compound & system & method & remark & result \\
\hline
decomposition of adsorbed Ir(CH$_2$CHCH$_2$)(CO) to adsorbed Ir(CH$_2$CHCH$_2$) and adsorbed CO on the Ir(111) surface & - & harmonic transition-state theory on r²SCAN+rVV10//rev-vdW-DF2 & the same calculation in rev-vdW-DF2 missed its lab check on barriers & decadic logarithm of the forward rate coefficient in s⁻¹ at 200 °C 10.8; decadic logarithm of the forward rate coefficient in s⁻¹ at 300 °C 11.2; decadic logarithm of the forward rate coefficient in s⁻¹ at 400 °C 11.4; base-10 logarithm of the per-site reverse rate constant in s⁻¹ at 300 °C and unit coverages 8.9 \\
unsupported 5-cation-layer HfO$_2$ (110) slab cleaved from the monoclinic P21/c phase & before adsorption & PBEsol on r²SCAN+rVV10 geometries & not checked against measurements & surface formation energy (mean of both faces) 1.8 J/m^2; energy above the bulk monoclinic (P21/c) polymorph 828.6 meV per cation; absolute difference in E$_{vac}$ between the top and bottom surfaces 0.05 eV \\